Simulation summary

gas-phase dissociative ionization e⁻ + Al(vinyl)Cl → Al(vinyl)⁺ + Cl + 2 e⁻ by B2GP-PLYP-D3(BJ)//ωB97X-D3(BJ) (remark: not checked against measurements) => thermochemical threshold energy at 0 K 11.31 eV
dissociative electron attachment to gas-phase WF4(OH) yielding F⁻ and WF3(OH) by B2GP-PLYP-D3(BJ)//ωB97X-D3(BJ) (remark: not checked against measurements) => thermochemical threshold energy at 0 K 1.47 eV
electron ionization of gaseous GaCl(PH3) with neutral loss of GaCl to leave PH3⁺ and 2 free electrons by CCSD(T)//ωB97X-D3(BJ) (remark: not checked against measurements) => thermochemical threshold energy at 0 K 9.92 eV
I-loss channel forming Co(CO)3⁻ in DEA to gaseous CoI(CO)3 by r2SCAN-D4//ωB97X-D3(BJ) (remark: not checked against measurements; the double hybrid and the other functionals disagree; a ground state's spin is unsure) => thermochemical threshold energy at 0 K 0.17 eV
the gas-phase ion-pair formation e⁻ + Hf(NH2)(NMe2) → Hf(NMe2)⁺ + NH2⁻ + e⁻ by PBE0-D3(BJ)//ωB97X-D3(BJ) (remark: not checked against measurements) => thermochemical threshold energy at 0 K 9.69 eV
the gas-phase dissociative electron attachment e⁻ + IrF2Cl → IrF2⁻ + Cl by PBE0-D3(BJ)//ωB97X-D3(BJ) (remark: not checked against measurements) => thermochemical threshold energy at 0 K 0.06 eV
dissociative electron attachment to gas-phase CoCl2(NH3) yielding Cl⁻ and CoCl(NH3) by ωB97M-V//ωB97X-D3(BJ) (remark: not checked against measurements) => thermochemical threshold energy at 0 K 0.03 eV
the gas-phase ion-pair formation e⁻ + CoS → Co⁺ + S⁻ + e⁻ by r2SCAN-D4//ωB97X-D3(BJ) (remark: not checked against measurements) => thermochemical threshold energy at 0 K 9.80 eV
electron-impact fragmentation of BiF5 gas into the cation BiF4⁺ and the atomic anion F⁻ by r2SCAN-D4//ωB97X-D3(BJ) (remark: not checked against measurements) => thermochemical threshold energy at 0 K 10.61 eV
O-loss channel forming ReF4⁻ in DEA to gaseous ReOF4 by ωB97M-V//ωB97X-D3(BJ) (remark: not checked against measurements; far from the other functionals; a ground state's spin is unsure) => thermochemical threshold energy at 0 K 2.91 eV
dissociative electron attachment to gas-phase Si2H5Cl yielding H⁻ and SiH3SiHCl, parent molecule: chlorodisilane by ωB97M-V//ωB97X-D3(BJ) (remark: not checked against measurements) => thermochemical threshold energy at 0 K 3.01 eV
fragmentation of gaseous Ga(GeH3)Cl2 into GaCl2 and GeH3⁻ upon electron capture by CCSD(T)//ωB97X-D3(BJ) (remark: not checked against measurements) => thermochemical threshold energy at 0 K 1.27 eV